compound  system  method  remark  result
hydrogen interstitial defect in a-Ga-Zn-O, Ga/Zn = 1/1  N = 162 atoms, sample 5  HISS + transition-state theory with r2SCAN prefactors  a learned potential made the glass; the activation energy is too high, to judge by measurements  log D (base 10, D in cm²/s) for the +1 charge state at 100 °C -15.4; log D (base 10, D in cm²/s) for the +1 charge state at 200 °C -12.6; log D (base 10, D in cm²/s) for the +1 charge state at 300 °C -10.9; log D (base 10, D in cm²/s) for the +1 charge state at 400 °C -9.6
interstitial H in amorphous InGaZnO4 of low density (4.75 g/cm³)  168-atom sample no. 5  HSE06 (relaxed in HSE06) + transition-state theory with r2SCAN prefactors  a learned potential made the glass; the activation energy is too high, to judge by measurements  log10 of the defect diffusion coefficient in cm²/s at 100 °C, with the Fermi level at the CBM and trapping at charge -1 -20.8; log10 of the defect diffusion coefficient in cm²/s at 200 °C, with the Fermi level at the CBM and trapping at charge -1 -16.6; log10 of the defect diffusion coefficient in cm²/s at 300 °C, with the Fermi level at the CBM and trapping at charge -1 -13.9; log10 of the defect diffusion coefficient in cm²/s at 400 °C, with the Fermi level at the CBM and trapping at charge -1 -12.0
H_i defect in amorphous In-Ga-Zn oxide, cation ratio In:Ga:Zn = 1:2:1  N = 171 atoms, sample 1  r2SCAN + transition-state theory  a learned potential made the glass; the activation energy is too high, to judge by measurements  log D (base 10, D in cm²/s) for the +1 charge state at 100 °C -18.5; log D (base 10, D in cm²/s) for the +1 charge state at 200 °C -14.8
H_i defect in amorphous In-Ga-Zn oxide, cation ratio In:Ga:Zn = 2:1:3  N = 162 atoms, sample 7  r2SCAN + transition-state theory  a learned potential made the glass; the activation energy is too high, to judge by measurements  log10 of the defect diffusion coefficient in cm²/s at 100 °C, with the Fermi level at the CBM and trapping at charge -1 -17.0; log10 of the defect diffusion coefficient in cm²/s at 200 °C, with the Fermi level at the CBM and trapping at charge -1 -13.8; log10 of the defect diffusion coefficient in cm²/s at 300 °C, with the Fermi level at the CBM and trapping at charge -1 -11.7
hydrogen interstitial (H_i) in amorphous SnO2  N = 156 atoms, sample 3  HSE06 (relaxed in HSE06) + transition-state theory with r2SCAN prefactors  a learned potential made the glass; the activation energy is too high, to judge by measurements on In-Ga-Zn oxides  log D (base 10, D in cm²/s) for the +1 charge state at 100 °C -17.2; log D (base 10, D in cm²/s) for the +1 charge state at 200 °C -14.0; log D (base 10, D in cm²/s) for the +1 charge state at 300 °C -12.0; log D (base 10, D in cm²/s) for the +1 charge state at 400 °C -10.6
an O vacancy in amorphous In-Ga-Zn oxide (In:Ga:Zn = 3:1:1)  mean over samples  HSE06 (relaxed in HSE06) + transition-state theory with r2SCAN prefactors  a learned potential made the glass; not checked against measurements  log10 of the defect diffusion coefficient in cm²/s at 100 °C, with the Fermi level at the CBM and trapping at charge 0 -19.5
H_i defect in amorphous In-Ga-Zn oxide, cation ratio In:Ga:Zn = 2:1:2  N = 161 atoms, sample 6  r2SCAN + transition-state theory  a learned potential made the glass; the activation energy is too high, to judge by measurements  log D (base 10, D in cm²/s) for the +1 charge state at 100 °C -16.9; log D (base 10, D in cm²/s) for the +1 charge state at 200 °C -13.6; log D (base 10, D in cm²/s) for the +1 charge state at 300 °C -11.4; log D (base 10, D in cm²/s) for the +1 charge state at 400 °C -9.9
hydrogen interstitial (H_i) in amorphous In2O3  N = 180 atoms, sample 2  HISS + transition-state theory with r2SCAN prefactors  a learned potential made the glass; the activation energy is too high, to judge by measurements  log D (base 10, D in cm²/s) for the +1 charge state at 100 °C -17.9; log D (base 10, D in cm²/s) for the +1 charge state at 200 °C -14.5
V_O in a-In-Ga-Zn-O (In:Ga:Zn = 2:1:1)  N = 171 atoms, sample 4  HSE06 (relaxed in HSE06) + transition-state theory with r2SCAN prefactors  a learned potential made the glass; not checked against measurements; the highest saddle's energy is only estimated; corrected for the glass's own relaxation  log10 of the defect diffusion coefficient in cm²/s at 100 °C, with the Fermi level at the CBM and trapping at charge 0 -16.7; log10 of the defect diffusion coefficient in cm²/s at 200 °C, with the Fermi level at the CBM and trapping at charge 0 -13.5; log10 of the defect diffusion coefficient in cm²/s at 300 °C, with the Fermi level at the CBM and trapping at charge 0 -11.5; log10 of the defect diffusion coefficient in cm²/s at 400 °C, with the Fermi level at the CBM and trapping at charge 0 -10.1
interstitial H in amorphous Ga-Zn oxide (Ga:Zn = 1:5)  150-atom sample no. 5  r2SCAN + transition-state theory  a learned potential made the glass; the activation energy is too high, to judge by measurements  log D (base 10, D in cm²/s) for the +1 charge state at 100 °C -16.6
hydrogen interstitial defect in a-In-Mg-O, In/Mg = 5/1  averaged over samples  HSE06 (relaxed in HSE06) + transition-state theory with r2SCAN prefactors  a learned potential made the glass; the activation energy is too high, to judge by measurements on In-Ga-Zn oxides  log10 of the defect diffusion coefficient in cm²/s at 100 °C, with the Fermi level at the CBM and trapping at charge -1 -18.2; log10 of the defect diffusion coefficient in cm²/s at 200 °C, with the Fermi level at the CBM and trapping at charge -1 -14.7; log10 of the defect diffusion coefficient in cm²/s at 300 °C, with the Fermi level at the CBM and trapping at charge -1 -12.4; log10 of the defect diffusion coefficient in cm²/s at 400 °C, with the Fermi level at the CBM and trapping at charge -1 -10.8
H_i defect in amorphous In-Ga-Zn oxide, cation ratio In:Ga:Zn = 4:1:1  averaged over samples  DD-PBE0 + transition-state theory with r2SCAN prefactors  a learned potential made the glass; the activation energy is too high, to judge by measurements  log D (base 10, D in cm²/s) for the +1 charge state at 100 °C -18.9; log D (base 10, D in cm²/s) for the +1 charge state at 200 °C -15.2; log D (base 10, D in cm²/s) for the +1 charge state at 300 °C -12.8
an O vacancy in amorphous In-Ga-Zn oxide (In:Ga:Zn = 1:3:2)  168-atom sample no. 2  HISS + transition-state theory with r2SCAN prefactors  a learned potential made the glass; not checked against measurements  log10 of the defect diffusion coefficient in cm²/s at 100 °C, with the Fermi level at the CBM and trapping at charge 0 -36.9
interstitial H in amorphous Sn-Zn oxide (Sn:Zn = 1:2)  154-atom sample no. 3  DD-PBE0 + transition-state theory with r2SCAN prefactors  a learned potential made the glass; the activation energy is too high, to judge by measurements on In-Ga-Zn oxides  log10 of the defect diffusion coefficient in cm²/s at 100 °C, with the Fermi level at the CBM and trapping at charge -1 -20.8; log10 of the defect diffusion coefficient in cm²/s at 200 °C, with the Fermi level at the CBM and trapping at charge -1 -16.6; log10 of the defect diffusion coefficient in cm²/s at 300 °C, with the Fermi level at the CBM and trapping at charge -1 -13.8; log10 of the defect diffusion coefficient in cm²/s at 400 °C, with the Fermi level at the CBM and trapping at charge -1 -11.9
hydrogen interstitial defect in a-In-Ga-O, In/Ga = 1/2  N = 180 atoms, sample 4  DD-PBE0 + transition-state theory with r2SCAN prefactors  a learned potential made the glass; the activation energy is too high, to judge by measurements  log D (base 10, D in cm²/s) for the +1 charge state at 100 °C -22.0; log D (base 10, D in cm²/s) for the +1 charge state at 200 °C -17.6; log D (base 10, D in cm²/s) for the +1 charge state at 300 °C -14.8; log D (base 10, D in cm²/s) for the +1 charge state at 400 °C -12.8
H_i defect in amorphous In-Ga-Zn oxide, cation ratio In:Ga:Zn = 1:1:4  averaged over samples  HSE06 + transition-state theory with r2SCAN prefactors  a learned potential made the glass; the activation energy is too high, to judge by measurements  log D (base 10, D in cm²/s) for the +1 charge state at 100 °C -16.3; log D (base 10, D in cm²/s) for the +1 charge state at 200 °C -13.1